| Crystal | Symmetry | Method | Remark | Result |
|---|---|---|---|---|
| HfIr₂LaZn | I4̄m2 | r²SCAN | - | average Bader volume of La 21.0 Å^3; average Bader volume of Hf 14.5 Å^3; average Bader volume of Ir 25.8 Å^3; average Bader volume of Zn 14.6 Å^3 |
| Ca₄InRh | C2/c | r²SCAN | - | absorption cross section per particle volume (C_abs/V) for a small sphere immersed in water, 400 to 700 nm 32 μm²/μm³; absorption cross section per particle volume (C_abs/V) for a small sphere immersed in water, 700 to 1350 nm 6.0 μm²/μm³ |
| Ba2Pt3SnO12 | Cm | HSE | - | theoretical energy band gap 0.14 eV |
| MgSe₂Zn | Pnma | r²SCAN+rVV10 | elastically unstable | density 3.66 g cm⁻³ |